DFT results

Within r2SCAN+rVV10, Ba5GeN2 (space group #11) is found to have a volume of 34.3 A^3/atom.
TcClF3 (space group #14) was studied in r2SCAN+rVV10, where its net magnetic moment μ equals 0.00 μB per atom.